Simulation summary

Compound  Case  Functional  Remark  Result
formation of adsorbed 1,3-cyclohexadiene and O* from cyclo[CH(O)CHCH2CH2CHCH]* on Ir(111)  chd: 1,3-cyclohexadiene  harmonic transition-state theory on r2SCAN+rVV10//rev-vdW-DF2  the same calculation in rev-vdW-DF2 missed its lab check on barriers  log10(k_1/s⁻¹), forward step, T = 200 °C 1.6; log10(k_1/s⁻¹), forward step, T = 300 °C 3.7; log10(k_1/s⁻¹), forward step, T = 400 °C 5.2; lg(k_rev/s⁻¹) at 300 °C, site-normalised, unit coverages -1.9
amorphous Al2O3 with 7.2 OH per nm²  reaction O-H* + MoOCl4 → O-MoOCl3* + HCl at a full inhibitor layer of ethanol (bound by EtOH + OH* → C2H5O* + H2O; 5.4 per nm²), less one molecule per cell,, 1.11 nm² cell, gas at 10 Pa  transition-state theory on optB88-vdW//r2SCAN+rVV10  not checked against measurements; from a constrained structure, not a true saddle; one patch of a glass that a learned potential made; the slab has a lower form; with estimated vibrations  log10 of the net rate per site in s⁻¹ at 250 °C, ignoring competing reactions -10.0; log10 of the net rate per site in s⁻¹ at 400 °C, ignoring competing reactions -7.9; log10 of the net rate per site in s⁻¹ at 550 °C, ignoring competing reactions -6.5
alpha-cristobalite SiO2 (101) surface, single silanol coverage 4.9 /nm²  reaction Ge-O-H* + Hf(NMe2)4 → Ge-O-Hf(NMe2)3* + HNMe2 (next cycle's ligand exchange; following O-H* + GeCl4 → O-GeCl3* + HCl and then O-GeCl3* + H2O → O-GeCl2(OH)* + HCl and then O-GeCl2(OH)* + H2O → O-GeCl(OH)2* + HCl and then O-GeCl(OH)2* + H2O → O-Ge(OH)3* + HCl; the grafted Ge is bonded to one O of the surface), periodic surface cell, 1.63 nm²  rev-vdW-DF2//r2SCAN+rVV10  not checked against measurements  adsorption energy before reaction, E(adsorbed) − E(separated) -1.37 eV; energy of reaction from isolated reactants to isolated products, at the best site identified -1.29 eV; reaction energy ΔE, separated reactants → adsorbed products (before desorption) -1.19 eV
Si0.5Ge0.5(100)-(2×1), with one H on each dimer atom  band of the Si-H stretch of SiH bonded to three Ge (one mode per cell) at the reacting site after the step Si-H* + Hf(NMe2)4 → Si-Hf(NMe2)3* + HNMe2, 1.2 nm² cell  rev-vdW-DF2  not checked against measurements; one random arrangement of the alloy; the product may have lower forms  IR band intensity per simulation cell (electric field along the surface normal) 16 km/mol
(10-14) NiCl2 surface  top Ni atom (originally bonded to 5 Cl) carrying 1 CF3COO (the surface has 1 Cl fewer), 1.44 nm^2 surface supercell  r2SCAN+rVV10  -  q_Bader(Ni) 1.18 e; total ligand charge by Bader partitioning -0.70 e; Ni atom outward displacement 0.09 Å; shortest Ni–surface bond length 2.33 Å; remaining back-bond count of the Ni atom to the surface 4
the reaction CCCCC* → CCCC* + C* on Rh(211)  -  r2SCAN+rVV10//rev-vdW-DF2  the same calculation in rev-vdW-DF2 missed its lab check; the slab's lower magnetic state isn't used  reaction barrier measured from the adsorbed reactant 1.24 eV
interstitial hydrogen near the interface between amorphous Hf0.5Zr0.5O2 and the underlying amorphous SiO2  d = 4.5 Å from interface 1 into a-Hf0.5Zr0.5O2, bonding: 1 O (q = +2), 1 Hf + 1 Zr (q = -2)  DFT (r2SCAN)  one site in one model; its depth differs with its charge; the same calculation in HSE06 missed its lab check  (+1/-1) charge transition level above the VBM of amorphous Hf0.5Zr0.5O2 3.12 eV
bare CoSi2(111), ending in a Si-Co-Si trilayer  surface Si atom (bonded to 3 Co and 3 Si, and to O of the adsorbate; 0.1 Å below the adsorbate-free surface's top heavy atom) beside intact adsorbed acetic acid, coverage 0.91 per nm²  RPBE ΔSCF on r2SCAN+rVV10 geometries  its lab check passed, but had no case like this; at best metastable, as a reacted form is lower  E_B(Si 2p3/2) (E_F = 0, calibrated to one experimental line) 99.80 eV; Si 2p3/2 binding energy shift relative to the substrate peak 0.30 eV